First-principles data

low-density amorphous InGaZnO4 (4.75 g/cm³) with one O atom replaced by F (O site, defect-free cell: d(O–Ga) = 1.88 Å, d(O–In) = 2.10, 2.22 Å, d(O–Zn) = 2.47 Å) was studied in HISS (remark: a learned potential made the glass; not checked against measurements; one site in one model; may include the glass's own relaxation), where its charge-state transition level (-1/+1) under the CBM equals -0.14 eV.

Within DFT (r2SCAN), an O atom (bonded to 1 In and 2 Ga; 2.98 Å from the defect) at an O vacancy holding one H (charge -1; as H on metal; the missing O was bonded to 1 In and 2 Ga; nearest metals Ga at 1.6 Å, Ga at 2.2 Å, In at 2.5 Å, Ga at 2.7 Å and Ga at 3.5 Å) in amorphous In-Ga-Zn oxide (In:Ga:Zn = 2:3:1) (remark: such values missed their lab check; a learned potential made the glass; it may ionize in a larger cell; metals trap two of the electrons, and in HSE06 such forms are almost never as stable as charge +1) is found to have an oxygen-17 quadrupolar coupling C_Q of 4.95 MHz and a ηQ of 0.81.

Within DFT-LDA, a parallel bilayer of MoS2 sliding from AbA BcB to AbA CaC stacking (under a vertical pressure of 4 GPa, sites lettered from the bottom, anions in capitals) (remark: the same calculation in r2SCAN+rVV10 missed its lab check) is found to have a shear domain-wall width w from the Frenkel-Kontorova (FK) model of 2.28 nm.

Within ωB97M-V//ωB97X-D3(BJ), the gas-phase dissociation Hf(MeCp)Me⁻ → HfMe + MeCp⁻ (remark: not checked against measurements) is found to have an energy change on dissociation at 0 K of 3.05 eV.

An O atom (bonded to 1 In and 2 Ga; 4.00 Å from the defect) at an O vacancy holding one H (charge -1; as H on metal; the missing O was bonded to 4 Ga; nearest metals Ga at 1.7 Å, Ga at 2.0 Å, Ga at 2.2 Å, Ga at 2.2 Å and Ga at 3.3 Å) in amorphous In-Ga-O with In:Ga = 1:2 was studied in HSE06 on r2SCAN geometries (remark: such values missed their lab check; a learned potential made the glass; it may ionize in a larger cell; metals trap two of the electrons, and in HSE06 such forms are almost never as stable as charge +1), where its oxygen-17 quadrupolar coupling C_Q equals 4.44 MHz.

the gas-phase EI fragmentation pathway GeO(OH)2 + e⁻ → [GeO(OH)]⁺ + OH + 2e⁻ was studied in r2SCAN-D4//ωB97X-D3(BJ) (remark: not checked against measurements), where its reaction threshold energy from thermochemistry at 0 K equals 13.16 eV.

AlEt3 adsorbed on fluorinated monoclinic ZrO2(-111), with 18.0 F per nm² (molecularly adsorbed at 0.75 per nm²) was studied in r2SCAN+rVV10 (remark: not checked against measurements; partly dissociated, with a bond stretched by over 18%; counts from the monomer, though the vapour can be largely dimers; the surface is metastable, as it has a lower form; a bond of the surface opens), where its binding energy to the surface (negative if bound) equals -1.28 eV.

Within ωB97X-D3(BJ), the post-reaction complex for the gas-phase ligand metathesis ZrF4 + AlH3 → ZrHF3 + AlH2F (2S+1 = 1) is found to have an Al–F distance (bond formed in the reaction) of 1.81 angstrom and an Al-F Mayer bond order (bond formed by the reaction) of 0.62.

The reaction H* + H* → H2(g) (recombinative desorption) at neighbouring atoms of two dimers in one row (Si-H and Si-H) on otherwise clean Si0.5Ge0.5(001)-2×1 (2.46 nm² cell) was studied in HSE06-D3(BJ)//r2SCAN+rVV10 (remark: r2SCAN+rVV10 missed its lab check on barriers; one random arrangement of the alloy), where its reaction barrier equals 1.95 eV and its reverse activation energy from the adsorbed products equals 0.29 eV.

MoCl5 adsorbed on a full inhibitor layer of butanoic acid (bound by nPrCOOH + OH* → C4H7O2* + H2O; 3.4 per nm²) on a-SiO2 with a surface OH coverage of 4.1 per nm² (in-plane cell area 1.45 nm²) was studied in HSE06-D3(BJ)//r2SCAN+rVV10 (remark: not checked against measurements; one patch of a glass that a learned potential made; the slab has a lower form), where its energy of molecular adsorption, with negative values meaning bound equals -1.32 eV.

F_O–V_Zn in ZnO (charge 0, spin 1/2, about C1 symmetry, nucleus: F with 3 Zn at 2.04 to 2.06 Å, part of the defect, 3.65 Å from the atom with the most spin) was studied in hybrid DFT (HSE06) (remark: in a test radical the isotropic part was over 25% off the all-electron value), where its principal fluorine-19 hyperfine coupling closest to zero equals 2.96 MHz, its principal value of A(¹⁹F) with the second-largest magnitude equals -3.18 MHz, its principal fluorine-19 hyperfine coupling of greatest magnitude equals -3.21 MHz and its AFC^core(¹⁹F) equals -0.53 MHz.

A F_C center in cubic diamond (C) (q = -1, 2 unpaired spins, without phonon-carrier scattering) was studied in HSE06 (partly with r2SCAN force constants) + T-matrix and Boltzmann transport (remark: the same calculation in r2SCAN missed its lab check on dopants that give free carriers; leaves out scattering by the defect's spin or reorientation; from a small supercell, whose images affect the defect strongly), where its lattice thermal conductivity at room temperature for a defect concentration of 1 × 10¹⁷ cm⁻³ equals 2600 W m⁻¹ K⁻¹, its phonon thermal conductivity at room temperature and a defect density of 1 × 10¹⁸ cm⁻³ equals 2440 W m⁻¹ K⁻¹, its lattice thermal conductivity κl (300 K, 1e19 defects/cm³) equals 1700 W m⁻¹ K⁻¹, its 300 K lattice thermal conductivity at a defect density of 1E20 cm-3 equals 668 W m⁻¹ K⁻¹ and its κ_lat(300 K) at a defect concentration of 1×10²¹ cm⁻³ equals 235 W m⁻¹ K⁻¹.